DFT results

formula  symmetry  system  theory  remark  result
Ti (titanium)  P6₃/mmc, no. 194  O trapped at a vacancy, O next to 5 Ti  PBEsol on rescaled r²SCAN geometries  not checked against measurements; a site further from the vacancy may bind it more  binding energy of interstitial O to the vacancy (positive if they attract, without zero-point energy) -0.06 eV; binding energy of interstitial O to the vacancy (positive if they attract, with zero-point energy from r2SCAN) -0.06 eV
a-InGaZnO (In:Ga:Zn = 2:1:2)  -  O atom (bonded to 2 Ga and 1 Zn at 1.81 to 1.93 Å), defect-free, quenched sample 3  HSE06 on r²SCAN geometries  such values missed their lab check; a learned potential made the glass  quadrupole coupling C_Q of ¹⁷O 4.57 MHz
gas-phase electron-impact dissociative ionization e + ZnCl₂(NH₃) → ZnCl(NH₃)⁺ + Cl + 2e  -  -  B2GP-PLYP-D3(BJ)//ωB97X-D3(BJ)  not checked against measurements  thermochemical threshold energy at 0 K 10.67 eV
amorphous indium zinc oxide with an atomic In:Zn ratio of 5:1  -  O atom (bonded to 2 In and 2 Zn; 3.80 Å from the defect) at an O vacancy (charge +2; the missing O was bonded to 3 In and 1 Zn; nearest metals Zn at 2.5 Å, In at 2.6 Å, In at 2.7 Å, In at 2.7 Å and In at 3.0 Å)  HSE06 on r²SCAN geometries  such values missed their lab check; a learned potential made the glass  quadrupole coupling C_Q of ¹⁷O -3.39 MHz
free-OH-terminated a-SiO₂ with 5.5 HCl/nm² adsorbed (rearranged structure)  -  1.45 nm² cell  r²SCAN+rVV10  a rebuilt layer, which a real surface needn't reach; from a provisional projection; one patch of a glass that a learned potential made  mean H-O ICOHP (added H bonded to 1 O) -8.55 eV; mean H-O bond order ICOBI (added H bonded to 1 O) 0.69
gaseous SiMe2F  -  name: fluorodimethylsilicon  ωB97M-V//ωB97X-D3(BJ)  -  root-mean-square radius of the extra electron's orbital in the relaxed anion 1.9 Å
w-aluminum nitride  -  interstitial O (Oᵢ), neutral, averaged over directions  r²SCAN + T-matrix and Boltzmann transport  this method missed its lab check  lattice thermal conductivity at 300 K (1e17 defects/cm³) 344 W/(m K); lattice thermal conductivity at 300 K (1e18 defects/cm³) 340 W/(m K); lattice thermal conductivity at 300 K (1e19 defects/cm³) 306 W/(m K); lattice thermal conductivity at 300 K (1e20 defects/cm³) 192 W/(m K); lattice thermal conductivity at 300 K (1e21 defects/cm³) 75.7 W/(m K)
polar Pca2₁ phase of ZrO₂ with 3.12 cat.% Sr and compensating vacancies on 1.56% of O sites  -  (111) film at -2% biaxial strain, one quasi-random Zr31SrO63 cell, uniform polarization reversal with oxygen crossing the cation planes, through Pbcm  HSE06 on r²SCAN+rVV10 geometries  not checked against measurements  switching barrier 144.1 meV per formula unit